Simulation summary

r2SCAN+rVV10 predicts that the reaction Hf(MeCp)2Me2 → Hf(MeCp)2Me* + Me* (opening one of the surface's Si-Si bonds; Hf(MeCp)2Me2 = dimethylbis(methylcyclopentadienyl)hafnium) on silicon (100) surface, 2×1 dimer reconstruction, with one hydrogen atom on each dimer atom (slab cell with a surface area of 1.18 nm²) (remark: a structure isn't fully relaxed; crowded by its periodic images) has a Hf–Si separation at the saddle point for the bond that forms of 4.12 Å, a C–Si separation at the saddle point for the bond that forms of 2.09 Å, a d$_{TS}$(Hf–C) of the bond cleaved in the reaction of 2.52 Å, a Si-Si distance at the transition state, for a bond that the reaction breaks of 2.63 Å and a lower bound on the imaginary frequency along the reaction coordinate at the transition state of 45 cm⁻¹.